## HfRhPtZn (I-4m2), substitutional Ga impurity at the Pt site (Ga_Pt), 1 in 8
HSE06 results
substitution energy E_sub: 2.35 eV

## Na2MnTiS4 (P2/m), substitutional Fe impurity at the Mn site (Fe_Mn), 1 in 4
r2SCAN+rVV10 results
remark: doubtful: it includes the strain energy of another functional's geometry
substitution energy E_sub: 1.32 eV

## HfTi3VN5 (R3m), substitutional Mn impurity at the vanadium site (Mn_V), 1 in 4
PBEsol results
substitution energy E_sub: 1.93 eV

## Mo3Te4 (R-3), substitutional N impurity at the Te site (N_Te) (3-fold site), 1 in 16
r2SCAN+SOC results
substitution energy E_sub: 1.01 eV